c-indium sesquioxide, defect pair of a fluorine dopant on an oxygen site and a carbon dopant on an oxygen site, charge +1, atom: In with 4 O at 2.16 to 2.26 Å, 1 C at 2.20 Å and 1 F at 2.44 Å, 2.2 Å from the defect / r²SCAN / ground-state partial charge on indium from Bader analysis 1.71 e / Δq_Bader(In) relative to the pristine bulk -0.23 e